Simulation summary

PBE predicts that H substituting for F in silver subfluoride (Ag2F) (space group P-3m1) (25% H) (remark: doubtful) has an average DOS within approximately ±0.4 eV of the Fermi level of 0.163 states/eV per atom.